DFT results

Q: What does DFT (r2SCAN) give for ZnAs2 in P21/c?
A: The crystal density is 5.12 g/cm³, the energy relative to competing phases is -91 meV atom⁻¹ and the cohesive energy per atom is 2.63 eV/atom.
When it is measured, the density is 5.08 g/cm³.

Task: estimate the DFT (r2SCAN) result for rhombohedral Li2Cu3Ge in R-3m.
Answer: crystal density 5.57 g/cm³, energy relative to competing phases 48 meV atom⁻¹, cohesive energy per atom 3.29 eV/atom and N(EF) 0.35 per eV per atom

Task: estimate the DFT (r2SCAN) result for rhombohedral Sc4C2S in R-3m.
Answer: crystal density 3.40 g/cm³, energy relative to competing phases 9 meV atom⁻¹, cohesive energy per atom 6.04 eV/atom and N(EF) 0.23 per eV per atom

Q: What does r2SCAN+rVV10 give for rhombohedral MgAl2Te2S2 in R-3m?
A: The crystal density is 3.62 g/cm³, the energy relative to competing phases is 11 meV atom⁻¹ and the cohesive energy per atom is 3.96 eV/atom.

Q: What does r2SCAN+U give for monoclinic Li5Ni2(PO4)3 in P21/m?
A: The crystal density is 3.10 g/cm³ and the energy relative to competing phases is 133 meV atom⁻¹.

Q: What does hybrid DFT (HSE06) give for Nd3GaO6 in Cmc21?
A: The crystal density is 6.67 g/cm³ and the energy relative to competing phases is -10 meV atom⁻¹.

Q: What does r2SCAN+U give for tetragonal CdNi2O4 in I41/amd?
A: The crystal density is 6.35 g/cm³ and the energy relative to competing phases is 29 meV atom⁻¹.

Task: estimate the DFT (r2SCAN) result for trigonal Sr3Pd2Zn2P4 in P-3m1.
Answer: crystal density 5.16 g/cm³, energy relative to competing phases 1 meV atom⁻¹, cohesive energy per atom 3.72 eV/atom and N(EF) 0.22 per eV per atom